Calculated properties

alpha-hafnium oxyphosphate; DFT (r2SCAN); bulk modulus K 92 GPa
Mg2Pd21P6 (Fm-3m); DFT (r2SCAN); bulk modulus K 168 GPa
AlCo3Ti2 (Cmmm); DFT (r2SCAN); bulk modulus K 172 GPa
ordered Mg0.75Cd0.25 (P63/mmc); DFT (r2SCAN); bulk modulus K 46 GPa